- Sr2ZnPtO6 (R-3): r2SCAN average volume of strontium atoms by Bader partitioning 15.7 Å³, average volume of zinc atoms by Bader partitioning 8.0 Å³, average volume of platinum atoms by Bader partitioning 10.9 Å³, average volume of oxygen atoms by Bader partitioning 12.3 Å³
- Mg3PdGa (Pm): r2SCAN average volume of magnesium atoms by Bader partitioning 8.8 Å³, average volume of palladium atoms by Bader partitioning 36.0 Å³, average volume of gallium atoms by Bader partitioning 29.8 Å³
- ZnSb2F8 (C2/m): r²SCAN+rVV10 average volume of zinc atoms by Bader partitioning 8.6 Å³, average volume of antimony atoms by Bader partitioning 17.1 Å³, average volume of fluorine atoms by Bader partitioning 14.0 Å³
- SrMg2In2 (I4/mmm): r2SCAN average volume of strontium atoms by Bader partitioning 22.4 Å³, average volume of magnesium atoms by Bader partitioning 9.9 Å³, average volume of indium atoms by Bader partitioning 49.2 Å³
- Sr2Cu2TeSF2 (P4mm): r2SCAN average volume of strontium atoms by Bader partitioning 17.1 Å³, average volume of copper atoms by Bader partitioning 13.9 Å³, average volume of tellurium atoms by Bader partitioning 35.0 Å³, average volume of sulfur atoms by Bader partitioning 24.9 Å³, average volume of fluorine atoms by Bader partitioning 14.1 Å³
- CrV2O6 (C2/m): r²SCAN+U average volume of chromium atoms by Bader partitioning 8.6 Å³, average volume of vanadium atoms by Bader partitioning 6.6 Å³, average volume of oxygen atoms by Bader partitioning 12.2 Å³
- Sc4In3 (R-3): r2SCAN average volume of scandium atoms by Bader partitioning 14.0 Å³, average volume of indium atoms by Bader partitioning 34.3 Å³
- C14H32B2CoO18 (P-1): r²SCAN+rVV10 average volume of cobalt atoms by Bader partitioning 9.2 Å³, average volume of hydrogen atoms by Bader partitioning 2.9 Å³, average volume of boron atoms by Bader partitioning 1.9 Å³, average volume of carbon atoms by Bader partitioning 10.2 Å³, average volume of oxygen atoms by Bader partitioning 17.3 Å³
- Sc2IrPt3Sn4 (P-4m2): r2SCAN average volume of scandium atoms by Bader partitioning 13.4 Å³, average volume of platinum atoms by Bader partitioning 26.4 Å³, average volume of iridium atoms by Bader partitioning 22.6 Å³, average volume of tin atoms by Bader partitioning 19.4 Å³
- MgZr2Ir2 (P4/mbm): r2SCAN average volume of magnesium atoms by Bader partitioning 8.3 Å³, average volume of zirconium atoms by Bader partitioning 13.7 Å³, average volume of iridium atoms by Bader partitioning 29.6 Å³
- Y3Mg2Ni2 (Cmmm): r2SCAN average volume of yttrium atoms by Bader partitioning 20.1 Å³, average volume of magnesium atoms by Bader partitioning 26.5 Å³, average volume of nickel atoms by Bader partitioning 23.4 Å³
- BeCrCm3S7 (P63): r2SCAN average volume of beryllium atoms by Bader partitioning 2.0 Å³, average volume of chromium atoms by Bader partitioning 9.5 Å³, mean Bader volume per curium atom 19.3 Å³, average volume of sulfur atoms by Bader partitioning 25.7 Å³